HSE06 run on monoclinic Be1 Cd4 Mg1 S2 Se4 [Cm, #8] finished: mean distance from Be to its nearest neighbour = 2.090 Å, mean distance from Mg to its nearest neighbour = 2.408 Å